Computed values

Formula & Space group & measured & Functional & Result \\
\hline
Tl2Pb5F12 & I4/mmm & - & r2SCAN+rVV10 & min. optical phonon freq. (Γ point) 26 1/cm; maximum zone-center phonon frequency with LO-TO splitting 335 1/cm; smallest eigenvalue of the total (electronic + ionic) static dielectric tensor 18.18 \\
gamma-germanium nitride & Fd-3m, No. 227 & density = 6.57 g/cm³ (γ, spinel) & r2SCAN meta-GGA & volumetric mass density 6.56 g/cm^3; decomposition energy ΔEd (compound minus competing phases) 108 meV per atom; crystal binding energy relative to isolated atoms 4.46 eV atom⁻¹ \\
NaCoAs & P4/nmm & - & r2SCAN meta-GGA & volumetric mass density 4.98 g/cm^3; crystal binding energy relative to isolated atoms 3.22 eV atom⁻¹; total DOS at the Fermi energy 0.644 per eV per atom \\
Cs2TeO4 & C2/m & - & r2SCAN meta-GGA & electronic contribution to the dielectric constant 2.65; min. optical phonon freq. (Γ point) 33 1/cm; maximum zone-center phonon frequency with LO-TO splitting 818 1/cm \\